otherwise clean Si(001)-2×1, strained by +1.5% in its plane, reaction SiH2* → SiH* + H* (decomposition of an adsorbed fragment; the group's H moves to a surface Si atom that is bonded to its site) bridging neighbouring atoms of two dimers in one row (Si and Si), 2.44 nm² cell by rev-vdW-DF2//r²SCAN+rVV10 (remark: not checked against measurements; a bare dimer is flat rather than buckled in some state; on this stretched face a flat dimer may be lower) → reaction energy to the product at the most stable site found -0.57 eV
α-cristobalite SiO2(101) with 4.9 single silanols per nm², etch step (*CH2)(*O)2SiF + H(g) → (*O)2SiF• + *CH3 (H• breaking the Si-C back bond, from the C side; CH2 in place of one of the site's O neighbours), 1.63 nm² cell by ωB97M-V//r²SCAN+rVV10 with a CCSD(T) cluster correction (remark: not checked against measurements; the product probably lies well above its usual form) → reaction energy with the separated reactants as the zero of energy 0.22 eV
reaction Ti(N(CH3)2)2Cl2* + H* → Ti(N(CH3)2)Cl2* + HN(CH3)2* on Al-terminated γ-TiAl(110) by RPBE//rev-vdW-DF2 (remark: this method puts whole depositions too far uphill) → ΔE_r (each adsorbed species calculated separately) -0.12 eV
hydroxylated monoclinic ZrO2(-111), with 4.5 bridging OH per nm², carrying the product of O-H* + MoO2Cl2 → O-MoO2Cl* + HCl, reaction MoO2Cl* + H2 → (MoO2Cl·H2)* (with its H-H bond parted), 1.33 nm² cell by r²SCAN+rVV10 (remark: not checked against measurements; a structure isn't fully relaxed; the precursor's own reaction is doubtful) → reaction energy before product desorption, relative to the separated reactants 0.10 eV